Simulation summary

gaseous ReI / r²SCAN-D4//PBE0-D3(BJ) (remark: a ground state's spin is unsure) / energy of the quintet relative to the septet: 45.9 kJ/mol